Computed values

At the r2SCAN level, Mg$_{2}$LaPd$_{2}$ [I4/mmm] shows a ΔH$_{f}$ of -0.67 eV atom⁻¹. According to r2SCAN, Y$_{2}$ScZn [P4mm] has an a-axis lattice constant of 3.467 Å and a unit cell dimension c of 8.649 Å. According to r2SCAN, Pt2AgSe4 [P2/m] has an a-axis lattice constant of 6.570 Å, a b lattice parameter of 7.503 Å and a unit cell dimension c of 7.138 Å. According to r2SCAN+D3(BJ), Ti replacing Sc (site 2 of 2) in Sc$_{2}$BiSbTe$_{6}$ [P1] (1 in every 6 substituted) has an energy of substitution of 1.83 eV.